TiPt2Al4 in R-3m, -0.75% biaxial strain in the (11-20) plane | DFT-r2SCAN | volume: 16 A^3/atom
Fe2YC6 in #191, in the unit cell of YFe2O6 | DFT-PBEsol | average DOS within approximately ±0.2 eV of the Fermi level: 0.625 states/eV per atom | spin polarisation near the Fermi level: -22.64 % | maximum local spin moment: 1.885 μ_B
C28H12F4N4O2S2 in #2, under 4 GPa pressure | r2SCAN+D3(BJ) | longest N bond length in the first coordination shell: 1.156 Å | change in cell volume: -15.01 %
MnNi5Ag6 in Immm | SevenNet-0 (machine-learned potential) | G_H: 36.80 GPa | Young's modulus E in the Hill approximation: 100.5 GPa | ν_H: 0.365 | polycrystalline longitudinal elastic wave velocity v_l: 4.269 km/s | v_t (polycrystal): 1.968 km/s | θ_D^el: 270.7 K
AlMnSi in #129 | DFT-PBEsol | elastic modulus C13: 93.02 GPa | elastic modulus C33: 304.1 GPa | elastic modulus C44: 62.60 GPa | maximum local spin moment: 1.601 μ_B | magnetocrystalline anisotropy energy (MAE, easy axis positive): 0.089 meV per atom | uniaxial magnetocrystalline anisotropy constant K_u (positive for easy axis): 1.044 MJ/m³
InNbO4 in P2/c, +2% biaxial strain in the (001) plane | DFT-PBEsol (remark: doubtful) | electron effective mass: 1.06 m₀
SnSiC2 in #25 | optB88-vdW (remark: doubtful: it includes the strain energy of another functional's geometry) | formation energy: 0.7 eV per atom
Al3Cu2Ir2 in #107 | optB88-vdW (remark: doubtful: it includes the strain energy of another functional's geometry) | formation energy: -0.5 eV per atom